{"compound": "monoclinic HfO2", "space_group": "P21/c, No. 14", "system": "substitutional Sn impurity at the Hf site paired with a substitutional Sn impurity at the Hf site, in the q = -2 charge state", "method": "DFT (r2SCAN)", "remark": "such values missed their lab check", "O 1s E_B(defective) − E_B(pristine), initial state only, single atom, 3rd highest value of 3 kinds of site at 3.2 Å from the defect centre [eV]": -0.99, "initial-state O 1s core-level binding energy shift relative to the pristine crystal for an atom 3.2 Å from the defect center (2nd highest value among 3 inequivalent site types at that distance) [eV]": -0.64, "oxygen 1s initial-state core-level shift (CLS) in binding energy with respect to the pristine crystal, for the one atom with the highest value among 3 inequivalent types 3.2 Å from the center of the defect [eV]": -0.54, "O 1s XPS binding energy shift from the pristine host (initial-state approximation, one atom 3.5 Å away from the defect center) [eV]": -0.01, "O 1s XPS binding energy shift from the pristine host (initial-state approximation, one atom 3.9 Å away from the defect center) [eV]": 0.02, "O 1s XPS binding energy shift from the pristine host (initial-state approximation, one atom 4.1 Å away from the defect center) [eV]": -0.82}
{"compound": "uncovered (111) face of rhodium", "system": "surface Rh atom (bonded to 9 Rh, and to Cl and W of the adsorbate; 0.2 Å above the adsorbate-free surface's top heavy atom) beside intact adsorbed WOCl4, θ = 1.01 nm⁻²", "method": "r2SCAN+rVV10", "remark": "partly dissociated, with a bond stretched by over 18%; at best metastable, as a reacted form is lower", "shortest Rh–Rh bond length [angstrom]": 2.68, "d_max(Rh–Rh) [angstrom]": 2.81, "substrate–adsorbate bond distance d(Rh–Cl) [angstrom]": 2.39, "substrate–adsorbate bond distance d(Rh–W) [angstrom]": 2.75}
{"compound": "baddeleyite (ZrO2)", "system": "substitutional Si impurity at the Zr site paired with an O interstitial, charge -2, at a 3-fold site of O, C1 symmetry, local vibrational mode: the 3rd highest of 3", "method": "PBEsol at r2SCAN's lattice", "remark": "its lab check passed, but had no case like this; may lie within the host's longitudinal optical band", "vibrational wavenumber in the harmonic approximation using a cell with 72 sites and a single k point [cm⁻¹]": 825}
{"compound": "α-quartz SiO2", "space_group": "P3221", "system": "Zr on Si's site next to interstitial O, net spin 2 μB at charge +2 and 1 μB at charge +1", "method": "HISS", "remark": "it has rearranged away from the named sites; from an extrapolated curve; such values missed their lab check", "Franck–Condon shift d_FC in charge state +2, from the geometry of charge state +1 [eV]": 2.64}
{"compound": "perovskite-type SrTiO3 in which barium replaces 4 of the strontium atoms in 8 formula units", "system": "one quasi-random cell, (111) film clamped to the lattice of SrRuO3, space group Cc, pseudocubic axes a ≤ b ≤ c, single domain at 0 K and fixed strain", "method": "r2SCAN+rVV10 with PBEsol's Born charges and ε∞", "remark": "this method missed its lab check; for one orientation of the dopants; seems to include a switch that may be irreversible; the cell is polar, so this may be a frozen ferroelectric's response; omits the quantum motion that keeps real SrTiO3 non-polar", "secant permittivity along the film normal between ±1 MV/cm": 353, "induced out-of-plane polarisation at a field of 1 MV/cm, in the stiffer sense [μC/cm²]": 6.05, "stored energy density U (E = 1 MV/cm, out of plane, stiffer polarity) [J/cm³]": 2.86}
{"compound": "reaction Ru(EtCp)2* + O* → Ru(cyclo[C(CH2CH3)CCHCHCH])(EtCp)* + OH* on Ru(10-15) precovered with 5.9 O per nm²", "system": "periodic surface cell of 1.69 square nanometres", "method": "r2SCAN+rVV10//rev-vdW-DF2", "remark": "the same calculation in rev-vdW-DF2 missed its lab check on clean surfaces' barriers; the layer rearranges into a higher form than its reference, and a lower one may exist; an adsorbate's ring lies on the surface, and has nearly left its metal; an adsorbed state may be short-lived; the search may have missed a lower arrangement of the layer", "energy barrier measured from the isolated adsorbed reactants [eV]": 1.48}
{"compound": "AlH(CH3)2* dissociation to Al(CH3)2* + H* on the (100) face of Al-terminated RuAl carrying 11.2 CO per nm²", "system": "periodic surface cell of 1.07 square nanometres", "method": "RPBE//rev-vdW-DF2", "remark": "the surface itself rearranges; the layer rearranges into a higher form than its reference, and a lower one may exist", "E_TS relative to the gas-phase reactant [eV]": 3.62}
{"compound": "AlN", "system": "substitutional Tc impurity at the Al site, spin-polarized, total moment 4 μB at charge state 0 and 5 μB at charge state -1, not the lowest-energy structure but a metastable one at charge state 0", "method": "DD-r2SCAN", "transition level ε(0/1−) measured from the VBM [eV]": 3.93, "transition level ε(0/1−) measured down from the CBM [eV]": 2.72}
{"compound": "NH2/NH-terminated β-Si3N4(0001) with 6.0 NH2 nm⁻² and 6.0 NH nm⁻²", "system": "C atom (in a molecule with no bond to the surface; bonded to H, 2 C and Hf; one of 10 alike) of intact adsorbed HfCp2Cl2, θ = 0.67 nm⁻²", "method": "HSE06 ΔSCF on r2SCAN+rVV10 geometries", "remark": "its lab check passed, but had no case like this", "C 1s binding energy (referenced to the vacuum level of the adsorbate-free surface, calibrated to one measured line) [eV]": 289.21}
{"compound": "Si", "space_group": "Fd-3m", "system": "Al on Si's site at the perfect 60° dislocation, Burgers vector 1/2⟨110⟩, line along ⟨110⟩, glide plane (111), core structure: glide set, with a 5/7 ring and its core atoms paired along the line, one defect per 15.4 Å of line", "method": "DFT (r2SCAN)", "distance between Al and its closest neighboring atom at the core, charge -1 [angstrom]": 2.44, "Löwdin atomic charge of Al at the dislocation core (defect charge state -1) [e]": 0.05, "distance of the lowest-energy site from the dislocation core centre, charge state -1 [angstrom]": 3.7, "excess Voronoi volume of its most stable site in the clean dislocation core, for charge state -1 [%]": 13.2}
{"compound": "Fe at the Σ19 (116)[1-10] symmetric tilt grain boundary in bcc Mo", "system": "one solute atom per 0.61 nm²", "method": "DFT-PBEsol", "remark": "only its sign in r2SCAN was checked against measurements", "Rice-Wang embrittlement energy per solute atom, signed negative for embrittlers and positive for cohesion enhancers, solute not redistributed after cleavage [eV]": 0.59}
{"compound": "sapphire (Al2O3)", "system": "interstitial Fe, 1 × 10^20 defects per cm^3, each with charge +1 and 3 unpaired electrons, no phonon scattering by free carriers", "method": "r2SCAN + T-matrix and Boltzmann transport", "remark": "this method missed its lab check on dopants that give free carriers; the defect's scattering is probably a little low; leaves out scattering by the defect's spin or reorientation", "average rate of phonon scattering by defects at 2 THz [ns⁻¹]": 2.5, "average rate of phonon scattering by defects at 3 THz [ns⁻¹]": 17, "average rate of phonon scattering by defects at 4 THz [ns⁻¹]": 130, "average rate of phonon scattering by defects at 6 THz [ns⁻¹]": 190, "average rate of phonon scattering by defects at 8 THz [ns⁻¹]": 150, "average rate of phonon scattering by defects at 12 THz [ns⁻¹]": 150}
{"compound": "Al3Sc", "space_group": "Pm-3m, No. 221", "system": "interstitial Br, Br pushes one Al aside and takes its lattice position, HBr/H2 atmosphere at 1 bar of each gas, barring compound formation", "method": "DFT (r2SCAN)", "remark": "not checked against measurements", "log₁₀ solubility of Br (Br/host atomic ratio) at 100 °C": -69.0, "log₁₀ solubility of Br (Br/host atomic ratio) at 400 °C": -40.2, "log₁₀ solubility of Br (Br/host atomic ratio) at 800 °C": -26.7}
{"compound": "bilayer of GaSe-type GaInS2 (S-In-Ga-S from the bottom) on GaSe-type GaInS2 (S-Ga-In-S from the bottom) with its upper layer shifted 5/12 of the cell's long diagonal from AbbA AccA stacking", "system": "sites lettered from the bottom, anions in capitals, AbbA BaaB is at 1/3", "method": "r2SCAN+rVV10", "remark": "not checked against measurements", "ΔE relative to AbbA BaaB stacking [meV per unit cell]": 8.45, "interlayer distance between facing atomic planes [angstrom]": 3.153}